First-principles data

| Compound | Symmetry | Case | Method | Remark | Result |
|---|---|---|---|---|---|
| the gas-phase reaction InH2Br → InH2 + Br | - | - | a collision-limit estimate on ωB97M(2)//PBE0-D3(BJ) | not checked against measurements | log10 of an upper bound on the high-pressure rate constant in s⁻¹ at 200 °C -23.8; log10 of an upper bound on the high-pressure rate constant in s⁻¹ at 300 °C -16.9; log10 of an upper bound on the high-pressure rate constant in s⁻¹ at 400 °C -12.0 |
| bare α-Al2O3(0001) | - | surface Al atom (bonded to 3 O, and to F of the adsorbate; 0.3 Å above the adsorbate-free surface's top heavy atom) beside intact adsorbed XeF2, coverage 0.73 per nm² | r2SCAN on r2SCAN+rVV10 geometries | at best metastable, as a reacted form is lower | Bader effective charge of aluminum in the ground state 2.49 e; Q_Bader of Al (final state, incl. core-hole charge) 3.00 e |
| HCOOH* → HCOO* + H* on Ru(10-11) | - | - | harmonic transition-state theory on RPBE//rev-vdW-DF2 | - | log₁₀ of the forward rate constant kf (s⁻¹) at 200 °C 13.0; log₁₀ of the forward rate constant kf (s⁻¹) at 300 °C 13.1; log₁₀ of the forward rate constant kf (s⁻¹) at 400 °C 13.1; log10 of the reverse reaction rate per site in s⁻¹ at unit coverages and 300 °C -0.1; log10 of the reactive sticking probability at 300 °C -5.1 |
| amorphous HfO2 with 6.7 OH per nm² | - | (cyclopentadienyl)tris(dimethylamido)hafnium adsorbed on a full inhibitor layer of methanesulfonic acid (bound by MeSO3H + OH* → CH3SO3* + H2O; 4.2 per nm²), less one molecule per cell,, 1.19 nm² cell, gas at 10 Pa | transition-state theory on HSE06-D3(BJ)//r2SCAN+rVV10 | not checked against measurements; one patch of a glass that a learned potential made; the reference layer relaxed to a lower form; with estimated vibrations | log10(equilibrium coverage) of the molecularly adsorbed species at 250 °C, as a fraction of sites and with reactions neglected -6.0 |
| gaseous RuI(CO) | - | name: carbonyliodoruthenium | binary-encounter-Bethe (BEB) theory on Hartree-Fock orbitals with an ωB97M-V threshold | not checked against measurements; Hartree-Fock's electronic state may differ from DFT's; a ground state's spin is unsure | total electron ionization cross section at 10 eV 0.659 Å²; total electron ionization cross section at 12 eV 2.00 Å²; total electron ionization cross section at 15 eV 4.04 Å²; total electron ionization cross section at 20 eV 6.80 Å²; total electron ionization cross section at 30 eV 10.4 Å²; total electron ionization cross section at 50 eV 12.7 Å² |
| clean Al(110) surface after uptake of 4.4 S atoms/nm² | - | surface unit cell of 0.90 nm² | r2SCAN+rVV10 | a rebuilt layer, which a real surface needn't reach | number of cleaved back bonds in the supercell 8 |
| aqueous-phase oxidative attack of H2O2 on the Ge–Ge bond of a GeH2F-GeH3 cluster representing germanium | - | reactants plus 3 explicit H2O, etchant conc. 1 M, multistep oxidative route | ωB97M-V/SMD//B3LYP-D4 | this method missed its lab check; ωB97M-V's barriers for Ge and SiGe are far above those from measured etch rates | maximum Gibbs energy rise from the reactants or any minimum to a later transition state at 25 °C 130.6 kJ mol⁻¹; decadic logarithm of the Eyring–Polanyi rate per bond in s⁻¹ at 25 °C with etchant at 1 mol dm⁻³ -10.1; log k2 (Eyring, per bond, k2 in M⁻¹ s⁻¹, 25 °C, infinite dilution) -10.1 |
| TiN (100), bare | - | inhibitor layer of chlorotrimethylsilane (bound by SiMe3Cl → SiC3H9* + Cl*), grafting density 0.6 molecules/nm², 1.78 nm² simulation cell | r2SCAN+rVV10 | its electronic state is in doubt | average length of the Si–Ti bonds anchoring the molecules to the surface 2.63 Å; Bader charge of the largest adsorbed moiety of a molecule, averaged over the molecules -0.41 e; μ_cell(inhibited) − μ_cell(uninhibited), positive for the positive end outward -0.88 e Å |
| CH3/NiAl(110) with mixed Al/Ni termination | - | - | r2SCAN+rVV10//rev-vdW-DF2 | the same calculation in rev-vdW-DF2 missed its lab check | adsorption energy E_ads (negative = bound) -1.69 eV; ΔE_form (ref. CH4(g) and H2(g)) 0.66 eV |
| gaseous V(OiPr)2⁻ | - | triplet, anion of: diisopropoxovanadium | ωB97M-V//ωB97X-D3(BJ) | the singlet is spin-contaminated, so the true gap is probably about twice this | electronic energy difference (singlet minus triplet) 0.45 eV |
| InGaZnO4 | P2/m | Rh on Ga's site, with its cations ordered, net spin 2 μB at charge 0 and 1 μB at charge -1 | DD-r2SCAN | - | (0/-) thermodynamic transition level above the valence band edge 3.43 eV; (0/-) thermodynamic transition level below the conduction band edge 0.66 eV |
| gas-phase dissociative ionization e⁻ + HfMe(NMe2) → Hf(NMe2) + CH3⁺ + 2 e⁻ | - | - | B2GP-PLYP-D3(BJ)//ωB97X-D3(BJ) | not checked against measurements; the spin-orbit correction may lower a closed shell slightly too much | reaction threshold energy from thermochemistry at 0 K 12.79 eV |
| tetragonal MoSi2 | I4/mmm, #139 | (100) surface plane, C11b crystal cleaved along a stepped path, 16.0 Å slab model with a 3.20 Å × 15.63 Å periodic cell, Si atom 1.53 Å deeper than the outermost atom | r2SCAN | - | net Bader charge -0.06 e; shortest Si-Si interatomic distance 2.536 Å |
| amorphous oxide with a metal composition of In:Ga:Zn = 1:2:1 | - | O atom (bonded to 2 Ga and 1 Zn at 1.82 to 2.00 Å), quenched structure 2, no defects | HSE06 on r2SCAN geometries | such values missed their lab check; a learned potential made the glass | ¹⁷O QCC (C_Q) -4.20 MHz |
| amorphous oxide with a metal composition of In:Ga:Zn = 4:1:1 | - | In atom (bonded to 6 O; to 5 O without the defect; 2.72 Å from the defect) at an O vacancy (charge +2; the missing O was bonded to 4 In; nearest metals In at 2.2 Å, In at 2.2 Å, In at 2.7 Å, In at 3.4 Å and In at 3.7 Å) | HSE06 on r2SCAN geometries | such values missed their lab check, which had only other elements; a learned potential made the glass; includes a lasting rearrangement of the glass; the sign means little, as η is near 1 | QCC C_Q for In-115 346 MHz |
| TiAl | P4/mmm | C trapped at a vacancy of Ti, C next to 2 Al and 3 Ti, including the vacancy's formation, C taken from diamond, removed Ti referred to the pure element | RPBE on rescaled r2SCAN geometries | not checked against measurements; run without spin, though r2SCAN would give the crystal moments; a site further from the vacancy may bind it more | dissolution energy neglecting zero-point vibrations 1.53 eV |
| gas-phase reaction CH2CCCCH2 → CH2CCCCH + H | - | - | RPBE//PBE0-D3(BJ) | - | reaction enthalpy at 298 K 330.5 kJ mol⁻¹ |
| gas-phase reaction Cu(hfac) → Cu + hfac | - | hfac: hexafluoroacetylacetonato | ωB97M(2)//PBE0-D3(BJ) | not checked against measurements | reaction enthalpy for bond cleavage at 298 K 381.5 kJ mol⁻¹ |
| gas-phase formation of RhCl(CO)2 and Al(CH2CHCH2)Cl2 from Rh(CH2CHCH2)(CO)2 and AlCl3 via ligand exchange | - | - | CCSD(T)//ωB97X-D3(BJ) | not checked against measurements | enthalpy of reaction at 298 K 179.0 kJ mol⁻¹ |
| a-SiO2 with a surface fluorine concentration of 4.1 at./nm² | - | etch step (*O)SiF3 + HF(g) + NH3(g) → *OH + NH3(g) + SiF4(g) (HF breaking the last Si-O back bond, with NH3 as the proton's relay; once the site has reacted with 1 HF), scission of the 1.61 Å bond at the Si with starting bonds Si-F 1.56, 1.57, 1.57 Å and Si-O 1.61 Å, in-plane cell area 1.45 nm² | RPBE//r2SCAN+rVV10 | not checked against measurements; a lower adsorbed state, with the proton already passed, may exist; one patch of a glass that a learned potential made; one site of one small amorphous model; the surface is metastable, as it has a lower form | total binding energy of the two coadsorbed reactants relative to the free molecules and surface (negative if bound) -0.44 eV |
| fluorinated bixbyite In2O3(111) with 3.4 F/nm² | - | reaction In* + PMe3(g) → In(PMe3)* at a top In atom (originally bonded to 3 O and 3 F), surface unit cell of 1.78 nm² | ωB97M-V//r2SCAN+rVV10 | not checked against measurements; a state may be metastable | reaction energy of the ligand's uptake -1.33 eV |
| [Si(C6H5O3)(OH)3] dissolved in water | - | tetrahedral, singlet, ligand bound by 1 phenolic O; ligand, in any protonation state: maltolate | B3LYP-D4/C-PCM with no outer waters | - | internuclear distance between the most positively charged H and the O bonded to it 0.968 Å; zero-point energy correction 382.7 kJ mol⁻¹; silicon coordination number (CN) 4 |
| Br2 on clean NiSi(010) (Pnma setting, b the shortest axis) | - | coverage 0.89 per nm², reacted: split into 2 × Br (on Si), 1 Br-Br bond opened | r2SCAN+rVV10 | the thin slab distorts; the surface is metastable, as it has a lower form | net Bader charge of the original adsorbate species -1.37 e; adsorption-induced work function change 0.27 eV |
| rupture of the Si–N linkage of Si(NH2)3–NHSi(NH2)3 (a molecular model of silicon nitride) by HF and H3O⁺ acting together in water | - | reactants plus 3 explicit H2O, preformed etchant complex conc. 1 M, associative mechanism | r2SCAN-D4/SMD//B3LYP-D4 | this method missed its lab check | ΔG(INT3, adduct) vs. separated reactants at 25 °C -104.9 kJ mol⁻¹; Gibbs free energy change at 25 °C from the separated reactants to transition state 4 (H-transfer step) -106.6 kJ mol⁻¹; ΔG(separated reactants → adduct Int4) at 25 °C -129.8 kJ mol⁻¹; Gibbs energy of the hydrogen-transfer transition state TS5 referenced to infinitely separated reactants at 25 °C -131.9 kJ mol⁻¹; ΔG for forming the fifth intermediate, an adduct, from the separate reactants at 25 °C -167.7 kJ mol⁻¹; relative Gibbs energy of adduct IM6 at 25 °C (separated reactants = 0) -136.6 kJ mol⁻¹ |
| amorphous Si3N4 with 4.3 NH2 and 4.3 NH per 100 Å² of surface | - | RuO4 adsorbed on a full inhibitor layer of butanal (bound by butanal → C4H8O*; 0.9 per nm²), 1.16 nm² surface unit cell | r2SCAN+rVV10 | one patch of a glass that a learned potential made; the slab has a lower form | nearest-neighbour distance from the molecule's O to surface H 2.15 Å; height of the precursor Ru atom above the topmost heavy atom of the undisturbed layer -3.3 Å; net Bader charge of the adsorbed molecule -0.27 e |
| amorphous oxide with a metal composition of In:Ga:Zn = 2:1:1 | - | O atom (neighbours Zn at 2.01 Å (which has 4 O), In at 2.17 Å (5 O), In at 2.19 Å (5 O), In at 2.42 Å (5 O); 2.49 Å from the defect) at an O vacancy holding two H (charge 0; as two H on metals; the missing O was bonded to 2 In and 2 Zn; nearest metals Zn at 2.0 Å, In at 2.1 Å, In at 2.2 Å, Zn at 2.5 Å and Zn at 3.4 Å) | HSE06 on r2SCAN geometries | such values missed their lab check; a learned potential made the glass | ¹⁷O QCC (C_Q) 2.51 MHz; ηQ 0.87 |
| the gas-phase reaction ZnMe(NEtMe) → Zn(NEtMe) + Me | - | - | CCSD(T)//PBE0-D3(BJ) | the same calculation in ωB97M-V missed its lab check | reaction enthalpy for bond cleavage at 298 K 328.1 kJ mol⁻¹ |
| tetragonal V3B2 | P4/mbm, #127 | r2SCAN-optimized geometry | PBEsol + Boltzmann transport with a constant mean free path | not checked against measurements | three-axis-averaged transverse orbital Δρ/ρ(0) at Bℓ = 100 T nm (ℓ the mean free path) 1.5 %; three-axis-averaged transverse orbital Δρ/ρ(0) at Bℓ = 1000 T nm (ℓ the mean free path) 31 %; relative resistivity change from orbital motion in a longitudinal magnetic field, averaged over three axes at Bℓ = 100 T nm 0.43 %; relative resistivity change from orbital motion in a longitudinal magnetic field, averaged over three axes at Bℓ = 1000 T nm 6.7 % |
| aqueous Si(OSiH3)(OH)2-OSiH3 + HF reaction (Si–O cleavage, SiO2 cluster model) | - | 6 additional explicit H₂O, etchant at 1 mol L⁻¹, associative reaction path | B3LYP-D4/C-PCM | this method missed its lab check | G(top) − G(bottom) at 25 °C for the two points that set the ωB97M-V barrier 62.0 kJ mol⁻¹ |
| cubic BAs | - | Ta_i | DD-RSH-CAM | a lower state may be missing; a charge may not be stable; this method missed its lab check | maximum stable charge state 2 e |
| hexagonal LaPt2B | P6222, #180 | r2SCAN-optimized geometry | LAK + Boltzmann transport with a constant mean free path | not checked against measurements | three-axis-averaged transverse orbital Δρ/ρ(0) at Bℓ = 100 T nm (ℓ the mean free path) 1.4 %; three-axis-averaged transverse orbital Δρ/ρ(0) at Bℓ = 1000 T nm (ℓ the mean free path) 46 %; relative resistivity change from orbital motion in a longitudinal magnetic field, averaged over three axes at Bℓ = 100 T nm 0.42 %; relative resistivity change from orbital motion in a longitudinal magnetic field, averaged over three axes at Bℓ = 1000 T nm 8.8 % |
| diamond cubic Si | - | C_Si–Au_Si pair, M_tot = 0 μ_B at q = +1, M_tot = 1 μ_B at q = 0 | r2SCAN | this method missed its lab check | (+/0) thermodynamic transition level above the valence band edge 0.11 eV; (+/0) thermodynamic transition level below the conduction band edge 0.66 eV |